compound; system; method; bandwidth (BW) as a photodiode [GHz]; QE at 193 nm [%]; bandwidth-efficiency product (BEP) [GHz]; saturation photocurrent density [A/cm²]
orthorhombic perovskite lanthanum gallate; wavelength: 193, thickness: 2000, diameter: 80, bias: 5, gap: HSE06, bands: semilocal; a photodiode's simulation (drift-diffusion, with HSE06's gap and AMSET on r2SCAN's bands); 3.91; 100; 3.91; 933.2